Q: What does r²SCAN+rVV10 give for Y2PbTe4 (P2/m)?
A: The cell volume per atom is 35.3 Å^3/atom.

Q: What does r²SCAN+rVV10 give for ZnCu2GeTe2S2 (Pmn2_1)?
A: The cell volume per atom is 22.3 Å^3/atom.

Q: What does HSE06 give for Na2Ti3O7-type lithium trititanate?
A: The cell volume per atom is 10.8 Å^3/atom.

Q: What does r2SCAN give for Zr3TlN2 (P6_3/mmc)?
A: The cell volume per atom is 15.7 Å^3/atom.

Q: What does r2SCAN give for AgRu5Sc6 (P-3m1)?
A: The cell volume per atom is 16.8 Å^3/atom.

Q: What does r²SCAN+U give for NiCu2SiO5 (C2/m)?
A: The cell volume per atom is 11.2 Å^3/atom.

Q: What does r2SCAN give for NaInNbP3O12 (R3c)?
A: The cell volume per atom is 13.7 Å^3/atom.

Task: estimate the r2SCAN result for Hf6N5 (C2/m).
Answer: cell volume per atom 12.6 Å^3/atom